We ran DD-r²SCAN on Na on Hf's site in monoclinic HfO2 (P21/c) (net spin 1 μB at charge -2 and 0 μB at charge -3) (remark: one charge is never the lowest (negative U); the carrier changes its orbital on the way; the host also self-traps holes; from an extrapolated curve; such barriers missed their lab check, and real ones can be far lower) and found that its classical barrier to hole trapping by the defect in charge state -3, from configuration-coordinate curves is 0.03 eV.

We ran HISS on Fe replacing Si (Fe_Si) in β-Si3N4 (P63/m) (overall spin moment 4 μB when the defect charge is 0, 5 μB when it is -1) (remark: the spin is unsure; may be a broken-symmetry spin state; from an extrapolated curve; such barriers missed their lab check, and real ones can be far lower) and found that its classical barrier to hole trapping by the defect in charge state -1, from configuration-coordinate curves is 0.04 eV.